Calculated properties

Au2CuAg5 (I4/mmm) was studied in PBEsol, where its polycrystalline longitudinal elastic wave velocity v_l equals 3.857 km/s, its aggregate shear-wave velocity V_S equals 1.772 km/s and its elastic Debye temperature θ_D equals 235.3 K.

The (010) surface plane of Sc₆SeS₅ (No. 12) (11.0 Å film) was studied in r2SCAN, where its average nearest-neighbor distance equals 2.520 Å, its height difference between the highest and lowest nuclei in the film equals 9.442 Å and its minimum atomic pair distance r_min equals 2.421 Å.

Cd substituting for Au in Au3NbTe4 (P-43m) (1 in 12) was studied in AM05 (remark: doubtful: the moment doesn't fit the electron count, so bands are partly filled on this k-mesh), where its theoretical widest gap in the density of states around E_F equals 0.619 eV and its theoretical energy gap between occupied and unoccupied states equals 0.000 eV.

MgPtO3 (R3c) was studied in PBEsol, where its elastic tensor component C13 equals 158.3 GPa, its elastic tensor component C33 equals 255.3 GPa, its elastic tensor component C44 equals 128.8 GPa, its Poisson's ratio (Voigt–Reuss–Hill average) equals 0.306, its polycrystalline longitudinal elastic wave velocity v_l equals 6.121 km/s and its aggregate shear-wave velocity V_S equals 3.237 km/s.